Calculated properties

According to GGA-PBEsol, LiAlBiNbO6 (space group Pm, No. 6) (remark: doubtful) has a hole conductivity effective mass (directional harmonic mean) of 1.614 m_0.
According to rSCAN, ordered Sn0.75Si0.25O2 (space group Cmmm, No. 65) (Pmmm site ordering, fraction of unlike pairs = 50%) (remark: doubtful: it includes the strain energy of another functional's geometry) has a relative energy E_rel (reference: Immm ordering) of -14.18 meV/atom.